Computed values

Compound, Space group, Case, Method, Remark, Result
monoclinic HfO2, P2_1/c, "Hf vacancy defect, charge -1, spin 1/2, about C1 symmetry, nucleus: O with 1 O at 1.32 Å and 2 Hf at 2.17 to 2.36 Å, 1.32 Å from the atom with the most spin", r²SCAN on HSE06 geometries, the state is in doubt; in a test radical the isotropic part was over 25% off the all-electron value, ¹⁷O Fermi contact term -46.6 MHz; A_dip(¹⁷O) (A∥ = A_iso + 2A_dip) -55.2 MHz
ZrI3 adsorbed on Si-terminated ZrSi2(021) (axes c < a < b), -, -, detailed balance with unit sticking on optB88-vdW//rev-vdW-DF2, the same calculation in rev-vdW-DF2 missed its lab check on binding energies, log10(kd/s⁻¹) for desorption at 200 °C -22.7; log10(kd/s⁻¹) for desorption at 300 °C -15.6; log10(kd/s⁻¹) for desorption at 400 °C -10.7
the reaction CH2CH* → CH2C* + H* on Si-terminated C54-TiSi2(111), -, -, rev-vdW-DF2, this method missed its lab check, transition-state energy relative to the adsorbed reactant 1.13 eV
α-cristobalite SiO2 (101) with silanol number αOH = 4.9 nm⁻² (single silanols), -, "Si atom (in C3H9O3Si; bonded to 3 O, and to O of the surface) of the adsorbed product of the step O-H* + SiPh(OMe)3 → O-Si(OMe)3* + C6H6, adsorption density 0.61 nm⁻²", PBEsol ΔSCF on r²SCAN+rVV10 geometries, "its lab check passed, but had no case like this; the product may have lower forms", "Si 2p3/2 core-level binding energy (CLBE, from the surface's pre-adsorption vacuum level, aligned to one measured peak) 108.29 eV; Si 2p3/2 relative binding energy (substrate line set to zero) -0.12 eV"
"dissociation of adsorbed cyclo[CH(SiCl)CHCHCHCH] into adsorbed Cp and SiCl on Si-terminated RhSi(011) (MnP structure, axes b < a < c)", -, -, harmonic transition-state theory on rev-vdW-DF2, this method missed its lab check on barriers, "log10 of the forward rate constant in s⁻¹ at 200 °C 6.1; log10 of the forward rate constant in s⁻¹ at 300 °C 7.3; log10 of the forward rate constant in s⁻¹ at 400 °C 8.2; log10 kb (s⁻¹ per site, unit coverages) at 300 °C 9.8"
hydrolytic Si–N scission by the acid H3O⁺(aq) in a Si(NH2)2F-NH2 cluster representing silicon nitride, -, "3 added explicit waters, c(etchant) = 1 mol/L, along the associative path", ωB97M-V/SMD//B3LYP-D4, this method missed its lab check, "G(fifth intermediate, adduct) − G(separated reactants) at 25 °C -49.4 kJ mol⁻¹; G_rel of the fifth TS (3 H transfers) at 25 °C, referenced to the free reactants -37.2 kJ mol⁻¹; ΔG(INT6) vs. separated reactants (adduct, 25 °C) -124.0 kJ mol⁻¹; Gibbs free energy of TS6 (Si-N bond cleavage) relative to the separated reactants at 25 °C -87.6 kJ mol⁻¹; free energy of the product complex with respect to the isolated reactants at 25 °C -123.0 kJ mol⁻¹"
transition structure for the gas-phase addition of MoO2Br2 to the OSiH2OSiH2OSiH2 ring to form MoO2(OSiH2OSiH2OSiH2Br)Br, -, singlet path; second reactant: a molecular model of a siloxane ring of three Si; surface modeled: silica, ωB97X-D3(BJ), -, breaking Mo–Br bond length 2.62 Å; Mayer bond index of the breaking Mo···Br bond 0.61; breaking Si–O bond length 1.97 Å; Mayer bond index of the breaking Si···O bond 0.50; interatomic distance R(Mo-O) of the incipient bond 2.05 Å; Mayer bond index for the forming Mo-O bond 0.44
amorphous InGaZnO4 with 6.9 OH per nm², -, "reaction [C4H9S]* + Ru(EtCp)2 → EtCp* + [C4H9S]Ru(EtCp) (Ru(EtCp)2 = bis(ethylcyclopentadienyl)ruthenium) at a full inhibitor layer of butanethiol (bound by BuSH + OH* → C4H9S* + H2O; 5.2 per nm²), less one molecule per cell,, 1.16 nm² cell", optB88-vdW//r²SCAN+rVV10, "not checked against measurements; a lower path may exist; from a constrained structure, not a true saddle; one patch of a glass that a learned potential made; the slab has a lower form", transition-state energy relative to the separated reactants 3.44 eV; Ea from the adsorbed state 4.42 eV